Task: estimate the transition-state theory with Eckart tunneling on ωB97M-V//ωB97X-D3(BJ) result for the exchange reaction Sn(CH3)4(g) + SiH2Cl2(g) → Sn(CH3)3Cl(g) + SiH2ClCH3(g) (remark: not checked against measurements; part of the path wasn't followed, so the barrier may be higher).
Answer: log₁₀ of the second-order rate constant (cm³ molecule⁻¹ s⁻¹) in the infinite-pressure limit at 100 °C -36.2, log₁₀ of the second-order rate constant (cm³ molecule⁻¹ s⁻¹) in the infinite-pressure limit at 200 °C -31.7, log₁₀ of the second-order rate constant (cm³ molecule⁻¹ s⁻¹) in the infinite-pressure limit at 300 °C -28.7 and log₁₀ of the second-order rate constant (cm³ molecule⁻¹ s⁻¹) in the infinite-pressure limit at 400 °C -26.6

Task: estimate the r2SCAN molecular dynamics result for the recoil ejection of OH from the surface of rearranged form of amorphous Al2O3 with OH (kick along the outward normal to the group OH as a whole, which has 1 O-Al bond to the surface and whose O lies 0.41 Å below the highest atom, 1.11 nm² cell at 0 K, one trajectory after a recoil of 7.591 eV) (remark: a learned potential made the glass).
Answer: local moment μ(OH) (within atomic spheres, t = 5.96 fs) 0.00 μB, local moment μ(OH) (within atomic spheres, t = 12.73 fs) 0.00 μB, local moment μ(OH) (within atomic spheres, t = 20.79 fs) 0.00 μB, local moment μ(OH) (within atomic spheres, t = 29.79 fs) 0.37 μB, local moment μ(OH) (within atomic spheres, t = 43.29 fs) 0.54 μB and local moment μ(OH) (within atomic spheres, t = 58.29 fs) 0.60 μB